First-principles data

formula  space group  theory  remark  highest long-lived on-site d-electron moment in the paramagnetic (PM) phase [μ_B]  maximum instantaneous local moment of a d shell [μ_B]
W5VN6  P-6m2  PBEsol+DMFT  -  0.169  1.730
V2Zr2HfN5  R-3m  PBEsol+DMFT  not the ground state  1.704  2.291